HSE06 predicts that KAlSTe in I2$_1$2$_1$2$_1$, No. 24 (constrained to the AgAlSTe lattice) has a calculated lowest direct bandgap of 3.313 eV and a harmonic mean of the directional hole effective masses of 1.154 m₀. SevenNet-l3i5 (machine-learned potential) gives the Mn-Ni-Zn compound MnNi$_6$Zn in P4/mmm, No. 123 a lowest optical-branch frequency at the BZ center (negative for an imaginary mode) of 114.4 cm⁻¹. MACE-MPA-0 (machine-learned potential) predicts that lead scandium bismuth oxide (Pb$_2$ScBiO$_6$) in Fm-3m, No. 225 has a formation enthalpy of -1.72 eV atom⁻¹. WC predicts that a sheet of indium(III) iodide (InI$_3$) has an IP of 6.42 eV. PBEsol gives lithium hexafluoromolybdate(IV) (Li$_2$MoF$_6$) in P312, No. 149 (biaxial ε$_∥$ = -1.5%, (0001) plane) a density of electronic states g(E) within roughly 0.2 eV on either side of the Fermi level of 0.862 states/eV per atom, an electron spin polarization in an energy window around E$_F$ of 100 %, a highest spin moment of any atom of 1.676 μ_B, a strain-induced change in total energy of 2.022 meV per atom and a mean in-plane stress σ$_∥$ (positive = tensile) of -1.412 GPa. PBEsol+SOC gives CeZnCd in P-62m (remark: doubtful) a magnetic moment per atom of 0.16 μB per atom. PBEsol predicts that hafnium nickel silicide (Hf$_2$Ni$_{12}$Si$_7$) in P-3, No. 147 has a volume of 12.0 Å³/atom. rev-vdW-DF2 predicts that WMo3Se3Te5 in P3m1 has a volume of 23.5 Å³/atom. PET-MAD-S 1.6 (machine-learned potential) gives Ag2PdO2 in Immm (-2% biaxial strain in the (010) plane) a lowest optical-branch frequency at the BZ center (negative for an imaginary mode) of 32.04 cm⁻¹. r2SCAN gives lithium aluminate (LiAlO$_2$) in P6$_3$/mmc, No. 194 (under an applied pressure of 4 GPa) a harmonic mean of the directional hole effective masses of 1.257 m₀. r2SCAN gives TaNbPd in P4/nmm a reflectivity R(λ = 589 nm) of 57.07 %, an optical constant n at 589 nm of 3.839, a k (589 nm) of 3.515, an optical constant n at 193 nm of 1.229 and a k (193 nm) of 2.770. PBEsol gives Ga2S2Te in I41md (-3% biaxial strain in the (110) plane) a conduction-band effective mass of 0.35 m₀.